DFT results

O2 Sn1 Sr1 (space group Pmmn); MACE-MPA-0 (machine-learned potential); enthalpy of formation: -2.13 eV atom⁻¹
In3 Li1 Sc3 Si2 (space group P-62m); PET-OMAD-S (machine-learned potential); enthalpy of formation: -0.49 eV atom⁻¹
Fr1 Lu1 Se2 (space group R-3m); HSE06; enthalpy of formation: -1.83 eV atom⁻¹
Na2H2S (space group C2/c); r2SCAN+D3(BJ) (remark: doubtful: it includes the strain energy of another functional's geometry); enthalpy of formation: -0.78 eV atom⁻¹
Na2 Se4 Sn1 Zr1 (space group P2/m); OFR2; enthalpy of formation: -1.15 eV atom⁻¹
Au1 La1 Y4 (space group P4/mmm); SG4; enthalpy of formation: -0.24 eV atom⁻¹
W2MoSi (space group Ama2); PBEsol; enthalpy of formation: -0.20 eV atom⁻¹
baria (BaO) (space group F-43m); HSE06 (remark: doubtful: it includes the strain energy of another functional's geometry); enthalpy of formation: -2.50 eV atom⁻¹; vs experiment: BaO (Fm-3m): formation enthalpy -558 kJ/mol, or -2.89 eV/atom (298 K)
Hg4 S1 Se1 Te2 (space group I-42m); LDA+SOC (remark: doubtful: it includes the strain energy of another functional's geometry); enthalpy of formation: -0.16 eV atom⁻¹
Ag1 Ga2 Pd1 Ti2 (space group P-6m2); TM; enthalpy of formation: -0.44 eV atom⁻¹
CoB (space group Pnma); r2SCAN; enthalpy of formation: -0.30 eV atom⁻¹
Ag1 Al4 Cu2 (space group I4/mmm); MACE-MPA-0 (machine-learned potential); enthalpy of formation: 0.01 eV atom⁻¹
Co4 Ni1 (space group I4/m); LDA (remark: doubtful: it includes the strain energy of another functional's geometry); enthalpy of formation: 0.05 eV atom⁻¹
Ag2 Mg1 S4 Sb1 (space group I-42m); PBEsol; enthalpy of formation: -0.38 eV atom⁻¹
Al1 Cu7 (space group P-6m2); r2SCAN; enthalpy of formation: -0.10 eV atom⁻¹
Au1 Br7 Pb1 Sn1 (space group P1); PET-MAD-S 1.6 (machine-learned potential); enthalpy of formation: -0.80 eV atom⁻¹
Ag2CuNbTe4 (space group P-42m); WC (remark: doubtful: it includes the strain energy of another functional's geometry); enthalpy of formation: -0.22 eV atom⁻¹
Al2 Ga4 P1 Sb5 (space group P3m1); LDA; enthalpy of formation: -0.13 eV atom⁻¹
Ga2 N1 P1 (space group Pmn21); r2SCAN; enthalpy of formation: -0.34 eV atom⁻¹
WPtRu (space group P4/nmm); HSE06 (remark: doubtful: it includes the strain energy of another functional's geometry); enthalpy of formation: -0.08 eV atom⁻¹
Al1 B1 Ga2 N4 (space group P-42m); PBEsol+D3; enthalpy of formation: -0.81 eV atom⁻¹
Ba8 P3 Sb1 (space group Amm2); PET-MAD-S 1.6 (machine-learned potential); enthalpy of formation: -1.01 eV atom⁻¹
Al1 C2 K1 O6 (space group R-3); vdW-DF2; enthalpy of formation: -2.18 eV atom⁻¹
Ba1 Mg1 P2 Sr1 (space group Cmc21); PBEsol; enthalpy of formation: -1.07 eV atom⁻¹